| crystal | symmetry | case | method | remark | result |
|---|---|---|---|---|---|
| chromium nitride (CrN) | #139 | neutral vacant nitrogen site (VN), simulation box of 32 atoms | PBE | doubtful | DOS within ~0.4 eV of EF 0.640 states/eV per atom; spin polarization ratio near the Fermi energy -0.44 % |
| indium gallium nitride (InGaN2) | #156 | (11-20) face, film thickness 8.4 Å | PET-MAD-S 1.6 (machine-learned potential) | - | surface energy per unit area 1.42 J/m2 |
| vanadium hafnium tantalum carbide (V2HfTa2C5) | #71 | - | PBEsol | - | enthalpy of formation -0.65 eV atom⁻¹ |
| Sb4Se3Te3 | #2 | lead dopant on an antimony site (PbSb) (site 1 of 2), 1 in every 12 substituted | rVV10 | - | cell parameter a 4.262 Å; cell length b 7.368 Å; lattice constant c 10.28 Å; average of the 6 shortest interatomic distances from the doping site 3.179 Å; per-atom volume change ΔV/V0 0.292 % |